Crystal & Space group & System & expt. & Functional & Modulus of elasticity in shear [GPa] & Young's modulus [GPa] \\
\hline
AgCu2SbS4 & I-42m & - & - & r²SCAN+rVV10 & 20 & 56 \\
VN & No. 215 & no spin & VN (NaCl type, Fm-3m): shear modulus = 142 GPa; VN (cubic, Fm-3m): Young's modulus = 380 GPa (298 K) & r2SCAN & 80.3 & 222 \\